formula & space group & case & theory & result \\
\hline
Ca₂Au₂Ga & C2/m, No. 12 & - & r2SCAN & a-axis lattice constant 7.323 Å; lattice parameter b 8.923 Å; unit-cell edge length c 4.378 Å; ρ 7.859 g/cm^3; avg. NN distance rNN 2.848 Å; mean interatomic distance between gold and its 10 nearest neighbouring atoms 3.001 Å \\
SnSi₅N₈ & Pm, No. 6 & - & DD-RSH-CAM & calculated band gap Eg 5.54 eV \\
HfV₃S₃Se₅ & Pm, No. 6 & - & HSE06+D3(BJ) & total magnetic moment per atom 0.27 μB/atom \\
CdZnGa₄O₈ & R3m, No. 160 & cell parameters taken from CdZnIn₄O₈ & HSE06 & calculated band gap Eg 1.83 eV \\
Y3As2Bi & P-3m1 & - & PET-OMat-S (machine-learned potential) & elastic stiffness constant C44 51.83 GPa; ν_VRH 0.259; polycrystalline longitudinal sound velocity 4.224 km/s; transverse elastic wave velocity in the polycrystal 2.409 km/s; Debye temperature derived from elastic moduli 266.0 K \\
Cu₂HgSnSe₃Te & Cm, No. 8 & (010) plane strained biaxially by -1.5%, remaining dimensions unchanged & LDA & mean density of states in a window of roughly ±0.2 eV centred on EF 0.071 states/eV per atom; elastic strain energy 4.864 meV atom⁻¹; average of the two in-plane principal stresses (tension taken as positive) -2.216 GPa \\
WPtCu & P4/nmm, No. 129 & (110) plane strained biaxially by +2%, remaining dimensions unchanged & HISS+SOC & calculated band gap Eg 0.00 eV \\
SeTe₂ & P1, No. 1 & ε_biax = +0.5% in the (001) plane & rVV10 & calculated band gap Eg 0.22 eV \\